{"formula": "ZnTiO3", "sg": "Cmc21", "case": "+3% uniaxial strain along [010], other dimensions held", "xc": "DD-RSH-CAM", "calculated band gap [eV]": 5.3, "measured": "unstrained ZnTiO3 (R-3): band gap 3.06 eV"}
{"formula": "monoclinic MgCaSrTe3", "sg": "C2/c", "xc": "DFT (r2SCAN)", "calculated band gap [eV]": 2.2}
{"formula": "ZnAg3", "sg": "Pmmm", "case": "on the lattice of MgAg3", "xc": "HISS", "calculated band gap [eV]": 0.0}
{"formula": "monoclinic ordered CdGeP1.5Sb0.5", "sg": "C2", "xc": "r²SCAN0", "calculated band gap [eV]": 1.8}
{"formula": "monoclinic PBiO5", "sg": "C2/c", "xc": "TM", "calculated band gap [eV]": 1.2}
{"formula": "KGaSnS4", "sg": "I-4", "xc": "DFT-PBEsol", "calculated band gap [eV]": 2.4, "measured": "KGaSnS4 (cubic, Pa-3): band gap 2.1 eV"}
{"formula": "tetragonal CoAu2Sr2O2S2", "sg": "I4/mmm", "xc": "PBEsol+DMFT", "calculated band gap [eV]": 0.0}
{"formula": "Nb2Pt3Zn", "sg": "P4/mmm", "xc": "DFT-PBEsol", "calculated band gap [eV]": 0.0}